First-principles data

Sr7Mn4O15 (space group P21/c, monoclinic) | r²SCAN | Néel transition temperature 53 K | T_MFA 161 K | paramagnetic Curie temperature θp -157 K | energy width of the spin-wave spectrum 31 meV | maximum magnon velocity 6.9 km s⁻¹
Ba2Ag2Au (space group C2/m, monoclinic) | r²SCAN | gold electric field gradient (Vzz) 23.1 ×10²¹ V/m² | EFG asymmetry parameter η at the Au site 0.18 | Au quadrupolar coupling magnitude 305 MHz | highest-frequency Au NQR line 153 MHz
Hg(NH2)Cl (space group Pmma), at 300 K | r2SCAN+rVV10 | median heat-carrier speed in the least thermally conductive direction 1.1 km s⁻¹ | median τ of heat-carrying phonons along the direction of lowest κ 7.1 ps
Te64Sb36 glass | r2SCAN with HSE06's shift (remark: a learned potential made the glass) | refractive index at 1550 nm 4.744
Ca2Au2Hg3 (space group Cmmm) | r²SCAN | Au quadrupolar coupling magnitude 350 MHz | highest-frequency Au NQR line 179 MHz
Rb2Cd(SeO3)2 (space group R-3m, rhombohedral), Pm-on-Cd substitution, in the growth that favours it most | r2SCAN with HSE06 band edges | formation energy with the Fermi level at midgap 0.72 eV
NdAuAs2 (space group Pnma, orthorhombic), 197Au Mössbauer spectroscopy | r²SCAN | Au quadrupole splitting 1.19 mm/s | gold electric field gradient (Vzz) 11.2 ×10²¹ V/m² | EFG asymmetry parameter η at the Au site 0.00
Ba8NiPd2 (space group C2/m, monoclinic) | r2SCAN+rVV10 | Pd quadrupolar coupling magnitude 117 MHz | highest-frequency Pd NQR line 34.1 MHz
SnSbO4 (space group Cmmm, orthorhombic), at 600 K | r²SCAN | lattice thermal conductivity along the a axis within a single 100 nm grain 2.8 W/mK | grain-interior phonon thermal conductivity parallel to b at 100 nm grain size 3.0 W/mK | κL ∥ c (within one 100 nm grain) 4.1 W/mK
BaSm2PtO5 (space group P4/mbm, tetragonal), vanadium-on-Pt substitution | r2SCAN with HSE06 band edges (remark: further charges may be stable) | unpaired-spin count for q = -3 2
Tl2HgAuCl6 (space group C2/m, monoclinic), 197Au Mössbauer spectroscopy | r2SCAN+rVV10 | Au quadrupole splitting 1.04 mm/s | gold electric field gradient (Vzz) 9.77 ×10²¹ V/m² | EFG asymmetry parameter η at the Au site 0.08
Ba2AuAl7 (space group P-4m2, tetragonal), 197Au Mössbauer spectroscopy | r²SCAN | Au quadrupole splitting -1.07 mm/s | gold electric field gradient (Vzz) -10.1 ×10²¹ V/m² | EFG asymmetry parameter η at the Au site 0.00
Ni5Ru (space group Pmmn) | r2SCAN with spin–orbit coupling | orbital moment per Ru atom (M ∥ c) 0.053 μB | orbital moment μL of Ru for spins parallel to the a axis 0.055 μB
Pd(AsF6)2 (space group P-1, triclinic) | r2SCAN+rVV10 | root-mean-square displacement of Pd along one axis at 0 K 0.039 Å | root-mean-square displacement of As along one axis at 0 K 0.042 Å | root-mean-square displacement of F along one axis at 0 K 0.067 Å
Sc3Au2Sn3 (space group P-62m, hexagonal) | r²SCAN | Au quadrupolar coupling magnitude 106 MHz | highest-frequency Au NQR line 53.0 MHz
Fe2Co (space group I4/mmm, tetragonal) | r2SCAN with spin–orbit coupling | orbital moment per Fe atom (M ∥ c) 0.053 μB | orbital moment per Co atom (M ∥ c) 0.067 μB | orbital moment μL of Fe for spins parallel to the a axis 0.052 μB
Co3Ni2Pd2 (space group C2/m) | r2SCAN with spin–orbit coupling | Ni orbital moment for magnetization along [0.05 0 1] 0.066 μB | Pd orbital moment for magnetization along [0.05 0 1] 0.024 μB | Ni orbital moment for magnetization along [1 0 0.08] 0.065 μB | Pd orbital moment for magnetization along [1 0 0.08] 0.025 μB
MgGeTeO6 (space group P-31c, trigonal), Co-on-Mg substitution, in equilibrium with the phases into which the crystal would decompose | r2SCAN with HSE06 band edges | formation energy with the Fermi level at midgap 0.65 eV
CuTe on a c-BN(110) substrate | r²SCAN | interfacial energy 3.30 J m⁻²
SrIr6In12 (space group R-3m, rhombohedral) | r²SCAN | Ir quadrupolar coupling magnitude 94.3 MHz | highest-frequency Ir NQR line 49.0 MHz
SrSnO3 (space group Cmcm, orthorhombic), Cl-on-O substitution, site 8f at 0 0.37 0.55, in the growth that favours it most | r2SCAN with HSE06 band edges (remark: further charges may be stable) | defect formation energy of the +1 charge state for EF at the valence band edge -0.71 eV
BaAuZn2Sn (space group I4mm) | r²SCAN | gold electric field gradient (Vzz) -4.23 ×10²¹ V/m² | EFG asymmetry parameter η at the Au site 0.00
BaSr2O3 (space group Immm), interstitial Sr, in the growth that favours it most | r2SCAN with HSE06 band edges (remark: further charges may be stable) | formation energy with the Fermi level at midgap 2.77 eV
La4Ir (space group I41/amd, tetragonal) | r²SCAN | Ir quadrupolar coupling magnitude 1076 MHz | highest-frequency Ir NQR line 538 MHz
MoO2Br2 (space group Pmm2, orthorhombic) | r2SCAN+rVV10 shifted to the HSE06 gap | refractive index at 589 nm 3.54
Cu2(PO4)(OH) (space group P21/c), at 300 K | r²SCAN | heat-capacity-weighted anharmonic linewidth (% of frequency) 4.6
Sc6NiRh2 (space group Fmmm, orthorhombic) | r²SCAN | interstitial electron count per f.u. 0.37
RhPtIn2 (space group P4/mmm, tetragonal) | r²SCAN | platinum electric field gradient (Vzz) -10.6 ×10²¹ V/m² | EFG asymmetry parameter η at the Pt site 0.00 | rhodium electric field gradient (Vzz) -0.19 ×10²¹ V/m²
CuAl2-type FeGe2 | r2SCAN with spin–orbit coupling | anisotropy constant K -0.27 MJ/m³ | anisotropy energy E_ani -0.071 meV per magnetic atom
Pd4AuHgAs (space group P4/mmm, tetragonal), 197Au Mössbauer spectroscopy | r²SCAN | Au quadrupole splitting -0.44 mm/s | gold electric field gradient (Vzz) -4.19 ×10²¹ V/m² | EFG asymmetry parameter η at the Au site 0.00
Li (space group Im-3m, cubic) | SCAN | C33 13.9 GPa | C44 11.1 GPa | C66 11.1 GPa; vs measured: C44 = 8.78 GPa (bcc, single crystal, 298 K)
CaNi2(O2)(PO4)2 (space group Fddd, orthorhombic) | r2SCAN+U | electronic density of states at the Fermi level N(EF) 0.25 per eV per atom